Computed values

Q: What does PET-OMat-S (machine-learned potential) give for orthorhombic Al4 Co1 Cu1 Ir2 (space group C222, no. 21)?
A: The formation energy is -0.60 eV per atom.

Q: What does BEEF-vdW give for tetragonal Ca1 Sb1 Sr1 (space group I4/mmm, no. 139) (at 8 GPa)?
A: The volume is 29.5 Å³ per atom.

Task: estimate the hybrid DFT (HSE06) result for monoclinic S2 Se1 Sn3 (space group C2/m, no. 12).
Answer: calculated band gap 0.00 eV

Q: What does DFT (PBEsol) give for orthorhombic As1 Cu2 Mg2 P1 (space group Imma, no. 74)?
A: The volume is 15.5 Å³ per atom.